First-principles data

reaction Cu(hfac)2* + H* → Cu(hfac)* + Hhfac* on Cu(111), Hhfac: hexafluoroacetylacetone (enol), hfac: hexafluoroacetylacetonate | harmonic transition-state theory on RPBE//rev-vdW-DF2 (remark: a lower path, on which other bonds change too, may exist; only an estimate, as no saddle converged) | log10 of the reverse rate constant in s⁻¹ at 300 °C, per site at unit coverages -5.0
reaction Pt(CH3)2(cod)* + O* → Pt(CH2)(CH3)(cod)* + OH* on Pt(111), cod: 1,5-cyclooctadiene | harmonic transition-state theory on RPBE//rev-vdW-DF2 (remark: an adsorbate's ring lies on the surface, and has nearly left its metal; a lower path, on which other bonds change too, may exist; a much lower path may exist) | log10 of the reverse rate constant in s⁻¹ at 300 °C, per site at unit coverages 2.7
reaction Ru(EtCp)(dmpd)* → Ru(cyclo[C(CHCH3)CHCHCHCH])(dmpd)* + H* on Ru(0001), dmpd: 2,4-dimethylpentadienyl | harmonic transition-state theory on r²SCAN+rVV10//rev-vdW-DF2 (remark: the same calculation in rev-vdW-DF2 missed its lab check on barriers; an adsorbate's ring lies on the surface, and has nearly left its metal) | log10 of the reverse rate constant in s⁻¹ at 300 °C, per site at unit coverages -16.2
reaction of adsorbed Ni(tmeda)Cl2 with adsorbed Al(CH3)3 to give adsorbed Ni(tmeda)Cl and adsorbed Al(CH3)3Cl on Al-terminated NiAl(100), tmeda: tetramethylethylenediamine | harmonic transition-state theory on optB88-vdW//rev-vdW-DF2 (remark: the same calculation in rev-vdW-DF2 missed its lab check on barriers; a bond is so stretched that an adsorbate may be little more than its pieces; the barrier may be far too high, as the path may not begin at the reactant's lowest pose; only an estimate, as no saddle converged) | log10 of the reverse rate constant in s⁻¹ at 300 °C, per site at unit coverages 10.5